Computed values

When Ge2CO6 (C2, No. 5) is calculated with WC, the reciprocal of the direction-averaged inverse hole effective mass is 3.711 mₑ. When YSc3B2N6 (Cm, No. 8) (under biaxial strain of -1% in the (100) plane) is calculated with LDA, the reciprocal of the direction-averaged inverse hole effective mass is 1.472 mₑ. We ran PBE on Al7P4As2Sb (Cm, No. 8) and found that its reciprocal of the direction-averaged inverse hole effective mass is 0.357 mₑ. When ordered PbTi0.5Zr0.5O3 (Amm2, No. 38) is calculated with revPBE, the reciprocal of the direction-averaged inverse hole effective mass is 0.565 mₑ. When ordered ZrS0.5Se1.5 (P-3m1, No. 164) is calculated with SCAN, the reciprocal of the direction-averaged inverse hole effective mass is 0.296 mₑ. When HfTi3O8 (Cmmm) (-1.5% biaxial strain in the (010) plane) is calculated with GFN1-xTB (tight binding), the reciprocal of the direction-averaged inverse hole effective mass is 0.838 mₑ, the strain-induced change in total energy is 5.633 meV atom⁻¹ and the average in-plane normal stress (+ tensile, − compressive) is -6.408 GPa. When KBr2Cl (P4/mmm, No. 123) is calculated with PBEsol (remark: doubtful), the reciprocal of the direction-averaged inverse hole effective mass is 2.043 mₑ. When Ti2N2ClBr (Pmm2) is calculated with PBE (remark: doubtful), the reciprocal of the direction-averaged inverse hole effective mass is 0.305 mₑ. When ordered CsCl0.5Br0.5 (Fm-3m, No. 225) is calculated with PBEsol (remark: doubtful), the reciprocal of the direction-averaged inverse hole effective mass is 1.157 mₑ. When tetragonal ZnF2 is calculated with PBE+U (remark: doubtful), the reciprocal of the direction-averaged inverse hole effective mass is 1.650 mₑ. When ordered Sc0.8In0.2N (Immm, No. 71) is calculated with r2SCAN+rVV10, the reciprocal of the direction-averaged inverse hole effective mass is 0.487 mₑ. We ran PBE+D3(BJ) on LiInPI (R3m) (at 0.5 GPa) (remark: doubtful) and found that its reciprocal of the direction-averaged inverse hole effective mass is 0.391 mₑ.